Computed values

Calculations on Si$_{3}$H$_{8}$ on silicon-terminated tetragonal MoSi$_{2}$(112) with a pre-existing N(CH$_{3}$)$_{2}$ coverage of 4.0 per nm² (1.24 nm² cell) with rev-vdW-DF2 yield a r$_{max}$(Si–H), adsorbate-internal bonds of 1.50 Å and a Si-Si bond length of the adsorbed species of 2.35 Å.
With DFT-r2SCAN, we obtain for an O atom (bonded to 2 In and 2 Zn; 3.42 Å from the defect) at an O vacancy with one H 3.5 Å away (charge -1; as H on metal; the missing O was bonded to 1 In and 3 Zn; the metals nearest to the vacant site are Zn at 1.5 Å, Zn at 2.0 Å, Zn at 2.1 Å, In at 2.1 Å and In at 3.5 Å) in indium zinc oxide (amorphous, 1 In per 3 Zn) (remark: not checked against measurements; a learned potential made the glass; it may ionize in a larger cell; metals trap two of the electrons, and in HSE06 such forms are almost never as stable as charge +1; without the cell's charged background, about 0.2 eV higher per unit of positive charge; with the core hole its sign may differ) an O 1s binding energy shift in the initial-state approximation, relative to the O mean in the pristine film of 0.21 eV and a change in the atom's initial-state O 1s binding energy on introducing the defect of -0.11 eV.
Calculations on $\mathrm{S_{O}}$–$\mathrm{Nb_{Hf}}$ in monoclinic hafnium oxide (charge 0, spin 1/2, on the O site with 3 Hf at a mean 2.08 Å, about C1 symmetry, nucleus: S with 1 Nb at 2.31 Å and 2 Hf at 2.38 to 2.53 Å, part of the defect, 2.31 Å from the atom with the most spin) with DFT-HSE06 (remark: the isotropic part lacks core polarization) yield an isotropic ³³S hyperfine constant of -5.96 MHz and an anisotropic ³³S hyperfine parameter b (A∥ = a + 2b) of 1.78 MHz.
Calculations on the gas-phase abstraction Ga(C2H5)3 + CH3 → Ga(C2H4)(C2H5)2 + CH4 with ωB97M-V//ωB97X-D3(BJ) yield an Eckart tunneling correction factor for the highest transition state at 100 °C of 10, an Eckart tunneling correction factor for the highest transition state at 200 °C of 3.8, an Eckart tunneling correction factor for the highest transition state at 300 °C of 2.4 and an Eckart tunneling correction factor for the highest transition state at 400 °C of 1.9.
Calculations on $\mathrm{P_{C}}$–$\mathrm{F_{C}}$ in 4H-silicon carbide (4H polytype, charge +1, spin 1/2, on the quasi-cubic site of C and the quasi-cubic site of C, about C1 symmetry, nucleus: Si with 3 C at 1.86 to 1.88 Å, with the most spin) with DD-PBE0 on HSE06 geometries (remark: the isotropic part lacks core polarization) yield a ²⁹Si Fermi contact term of -357 MHz and an A$_{dip}$(²⁹Si) (A∥ = A$_{iso}$ + 2A_dip) of -53.0 MHz.
With r2SCAN ΔSCF on r2SCAN+rVV10 geometries, we obtain for a C atom (bonded to 3 H and C) of intact adsorbed BuPO3H2 on bare Ru(0001) (coverage 0.63 per nm²) (remark: not checked against measurements) a core-level C 1s binding-energy shift (relative to C bonded to 3 H and C in gaseous BuPO3H2, after adding the adsorbate-free surface's work function) of -1.29 eV, an initial-state part of the C 1s shift (relative to C bonded to 3 H and C in gaseous BuPO3H2, after adding the adsorbate-free surface's work function) of 0.86 eV and a final-state (screening) part of the C 1s shift (relative to C bonded to 3 H and C in gaseous BuPO3H2, after adding the adsorbate-free surface's work function) of -2.15 eV.
Calculations on a Ge dangling bond (backed by three O) with added Cl near the interface of nitrided GeO2 on Ge(001) (5.1 Å into the amorphous GeO2 from interface 1) with DFT-r2SCAN (remark: one site in one model; the defect moves or rebonds away from this site; the site was built around H, so may be tight; a lower structure may be missing; not checked against measurements) yield an E(products) − E(reactants) for passivation by atom exchange with molecular Cl$_{2}$, with ε$_{F}$ at germanium midgap of -2.51 eV and an E(products) − E(reactants) for passivation by HCl yielding 1/2 H$_{2}$, with ε$_{F}$ at germanium midgap of -1.54 eV.
Calculations on a Zn atom (bonded to 4 O at 1.94 to 1.99 Å) (the lower in coupling of 2 such) in amorphous mixed oxide of indium, gallium and zinc in the atomic proportions 5:1:6 (defect-free, quenched sample 7) with DFT-r2SCAN (remark: such values missed their lab check; a learned potential made the glass) yield a nuclear quadrupole coupling constant C_Q of ⁶⁷Zn of 13.2 MHz and an asymmetry parameter η of the electric field gradient tensor of 0.33.